First-principles data

We ran revTPSS on ordered ZrS1.5Te0.5 (P3m1) and found that its electronic density of states near the Fermi level (within about 0.2 eV) is 0.242 states/eV per atom.
We ran LDA on Ag2Au (C2/m) ((001)-plane biaxial strain: -2.25%) and found that its electronic density of states near the Fermi level (within about 0.2 eV) is 0.264 states/eV per atom.
When NbSc3O (Pm-3m) is calculated with r²SCAN, the electronic density of states near the Fermi level (within about 0.2 eV) is 1.183 states/eV per atom, the directionally averaged bare plasma frequency is 3.709 eV and the direction-averaged resistivity scaling figure of merit (ρ0λ) is 9.953 10⁻¹⁶ Ω m².
We ran AM05 on TiLuN2 (R-3m) and found that its electronic density of states near the Fermi level (within about 0.2 eV) is 0.328 states/eV per atom and its average Fermi velocity is 5.802 10⁵ m/s.
When Au3RhHf2 (P4mm) ([110] axis strained uniaxially by -1%) is calculated with r²SCAN, the electronic density of states near the Fermi level (within about 0.2 eV) is 0.420 states/eV per atom, the strain energy per atom is 1.489 meV per atom and the stress along the uniaxial loading direction (positive for tension) is -2.604 GPa.
We ran optB88-vdW on AgCuSr (P-6m2) and found that its electronic density of states near the Fermi level (within about 0.2 eV) is 0.393 states/eV per atom, its isotropic shear modulus μ (Hill approximation) is 19.58 GPa, its Hill-averaged Young's modulus is 51.18 GPa, its single-crystal elastic constant C11 is 82.59 GPa, its single-crystal elastic constant C12 is 46.00 GPa and its single-crystal elastic constant C13 is 28.80 GPa.
When ordered ZnSe0.5Te0.5 (R-3m) is calculated with mTASK, the electronic density of states near the Fermi level (within about 0.2 eV) is 0.208 states/eV per atom.
We ran HISS+SOC on LaSi2 (P63mc) and found that its electronic density of states near the Fermi level (within about 0.2 eV) is 0.417 states/eV per atom.
We ran GFN1-xTB (tight binding) on TiPtS2Se2 (P-3m1) (at 3 GPa) (remark: doubtful: it relaxed to a cell whose proportions differ from the given one's by over 8%) and found that its electronic density of states near the Fermi level (within about 0.2 eV) is 1.198 states/eV per atom.
When Al4CuIr5 (P4/mmm) (lattice fixed to that of Ni5CuAl4) is calculated with LDA, the electronic density of states near the Fermi level (within about 0.2 eV) is 0.234 states/eV per atom.
When ZrPtAl (P-62m) is calculated with PBEsol+SOC, the electronic density of states near the Fermi level (within about 0.2 eV) is 0.442 states/eV per atom.
When MoB4 (P63/mmc) is calculated with HISS+SOC, the electronic density of states near the Fermi level (within about 0.2 eV) is 0.096 states/eV per atom.
When PdAuCoSn2 (P3m1) is calculated with r²SCAN, the electronic density of states near the Fermi level (within about 0.2 eV) is 0.481 states/eV per atom.
When Ta2Se (P4/nmm) is calculated with LDA, the electronic density of states near the Fermi level (within about 0.2 eV) is 0.591 states/eV per atom.
We ran HSEsol+SOC on ordered Hf0.5Zr1.5CAs (P3m1) and found that its electronic density of states near the Fermi level (within about 0.2 eV) is 0.401 states/eV per atom.
When NiCo4Sc5 (P4/mmm) ([100] axis strained uniaxially by +1.6%) is calculated with HISS, the electronic density of states near the Fermi level (within about 0.2 eV) is 0.315 states/eV per atom, the degree of spin polarisation around EF is 18.42 %, the highest spin magnetic moment among all atomic sites is 1.581 Bohr magnetons, the strain energy per atom is 2.109 meV per atom and the stress along the uniaxial loading direction (positive for tension) is 2.419 GPa.
We ran LAK on Ta2Ag (I4/mmm) and found that its electronic density of states near the Fermi level (within about 0.2 eV) is 0.576 states/eV per atom and its average Fermi velocity is 5.540 10⁵ m/s.
When Ni3Ti5 (P4/mmm) is calculated with HSE, the electronic density of states near the Fermi level (within about 0.2 eV) is 0.580 states/eV per atom.
We ran optB86b-vdW on MgPb2Sn2S5 (R3m) and found that its electronic density of states near the Fermi level (within about 0.2 eV) is 0.020 states/eV per atom.
We ran r2SCAN+rVV10 on VWS2Se2 (Cm) (on the lattice of MoWS2Se2) and found that its electronic density of states near the Fermi level (within about 0.2 eV) is 0.471 states/eV per atom.
We ran GGA-PBEsol on AgSn2 (I4/mcm) (on the lattice of AgIn2) and found that its electronic density of states near the Fermi level (within about 0.2 eV) is 0.387 states/eV per atom, its directionally averaged bare plasma frequency is 7.374 eV, its in-plane Drude plasma frequency is 7.306 eV, its c-axis Drude plasma frequency is 7.507 eV, its direction-averaged resistivity scaling figure of merit (ρ0λ) is 10.07 10⁻¹⁶ Ω m² and its in-plane ρ0 × λ (⊥ c) is 10.18 10⁻¹⁶ Ω m².
We ran HISS on full-Heusler Mn2VSi (7.5 GPa) and found that its electronic density of states near the Fermi level (within about 0.2 eV) is 0.527 states/eV per atom and its average Fermi velocity is 3.607 10⁵ m/s.
We ran GGA-PBEsol on CuPdV3 (I4mm) and found that its electronic density of states near the Fermi level (within about 0.2 eV) is 0.896 states/eV per atom, its isotropic shear modulus μ (Hill approximation) is 59.44 GPa, its Hill-averaged Young's modulus is 162.3 GPa, its single-crystal elastic constant C11 is 250.8 GPa, its single-crystal elastic constant C12 is 182.4 GPa and its single-crystal elastic constant C13 is 166.7 GPa.
When Al3PtLa2 (R-3m) is calculated with HSE, the electronic density of states near the Fermi level (within about 0.2 eV) is 0.431 states/eV per atom.